First-principles data

Task: estimate the rev-vdW-DF2 result for atomic N on the Mo(100) surface (the most weakly bound atom of an adsorbed layer of 5.0 N atoms/nm² (4 per cell), with the others left on the surface, most stable site).
Answer: ν_min(N) (lowest of 3 modes, fixed host) 241 cm^-1, N local vibrational mode (LVM) frequency, middle of three, host frozen 390 cm^-1 and highest of the three vibrational frequencies of N (host atoms fixed) 500 cm^-1

Q: What does rev-vdW-DF2 give for subsurface interstitial N under the Al-terminated θ-CuAl2(001) surface (the most weakly bound atom of an adsorbed layer of 9.6 N atoms/nm² (7 per cell), with the others left on the surface, most stable site 2.15 to 5 Å deep) (remark: the layer reconstructs the surface, and other reconstructions may be lower; a whole plane shifted sideways, so it may depend on the slab's size; metastable, as a structure with another adatom moved lies lower)?
A: The ν_min(N) (lowest of 3 modes, fixed host) is 489 cm^-1, the N local vibrational mode (LVM) frequency, middle of three, host frozen is 572 cm^-1 and the highest of the three vibrational frequencies of N (host atoms fixed) is 586 cm^-1.

Task: estimate the rev-vdW-DF2 result for the N penetration TS at ZrSi2(021) (Si-terminated) (axes c < a < b, the most weakly bound atom of an adsorbed layer of 9.8 N atoms/nm² (6 per cell), with the others left on the surface, between its most stable site up to 2.58 Å deep and that 2.58 to 5.16 Å deep) (remark: the layer reconstructs the surface, and other reconstructions may be lower).
Answer: lower frequency of the two N modes orthogonal to the reaction coordinate in a rigid host 399 cm^-1 and N local vibrational mode (LVM) frequency, higher of two normal to the migration path, host frozen 674 cm^-1